Simulation summary

## ordered Hf0.5Zr0.5O2 [Pc], pair made of yttrium substituting for zirconium and a hydrogen interstitial defect, polar orthorhombic phase, Hf and Zr in alternate (001) planes, charge +1, spin 1/2, about C1 symmetry, nucleus: H with 1 O at 0.97 Å, 1 Hf at 2.43 Å, 1 Zr at 2.43 Å and 1 Y at 2.74 Å, part of the defect, 2.96 Å from the atom with the most spin
r2SCAN on HSE06 geometries results
remark: a lower, rearranged state exists
A_iso(¹H): -0.04 MHz
¹H anisotropic hyperfine constant b (A∥ = a + 2b): 2.28 MHz
N↑ − N↓ in the atom's Voronoi cell: -0.002 electrons

## c-boron nitride, pair made of a nitrogen-site vacancy and a hydrogen interstitial defect, charge +1, spin 1/2, about C3v symmetry, nucleus: H with 1 B at 1.22 Å, part of the defect and with the most spin
HSE results
A_iso(¹H): 130 MHz
¹H anisotropic hyperfine constant b (A∥ = a + 2b): 28.5 MHz
N↑ − N↓ in the atom's Voronoi cell: 0.166 electrons
s-projected spin magnetization within the atom's PAW sphere: 0.033 electrons
l = 1 component of the spin population in the atom's PAW sphere: 0.019 electrons